Computed values

formula & space group & system & theory & electron work function [eV] \\
\hline
Ca2Pd2Bi & #15 & (100)-oriented surface, film thickness 4.9 Å & GGA-PBEsol & 2.89 \\
FeCoPtNi & #119 & (100)-oriented surface, film thickness 3.7 Å & HSE & 4.28 \\
Ta3NbP4 & #44 & (100)-oriented surface, film thickness 4.9 Å & r²SCAN & 4.38 \\
Ba2Cu4Zn5 & #12 & (001)-oriented surface, film thickness 6.2 Å & r²SCAN & 2.92 \\